Computed values

TcCs2Br6 [Fm-3m, no. 225] by LDA (remark: doubtful: it includes the strain energy of another functional's geometry) → enthalpy of formation -1.32 eV per atom
Ag3Sr2BaO6 [C2/m, no. 12] by r²SCAN → enthalpy of formation -1.64 eV per atom
1T-tin disulfide, Cu_Sn, sublattice concentration 1/9 by rVV10 → net magnetic moment of the simulation cell (spin only) 0.920 μB, max. atomic spin moment ms 0.212 μB
Ag2CdSiTe4 [I-42m], (100) surface, 9.4 Å film by GGA-PBEsol → valence band maximum below the vacuum level 5.18 eV
MnCs2Se2 [Ibam, no. 72], F_i⁰, simulation box of 30 atoms by r²SCAN+rVV10 (remark: not the ground state) → net magnetic moment of the simulation cell (spin only) 29 μB, max. atomic spin moment ms 4.448 μB
Nb4Ta3N7 [I4/mmm, no. 139] by r²SCAN+SOC → enthalpy of formation -1.10 eV per atom
Li2MnF5 [C2/c] by TM → max. atomic spin moment ms 3.640 μB
CaNiO3 [I4/mcm], (100) surface, 7.6 Å film by HSE → DOS within ~0.2 eV of EF 0.101 states/eV per atom, spin polarisation near the Fermi level 93.57 %, max. atomic spin moment ms 0.999 μB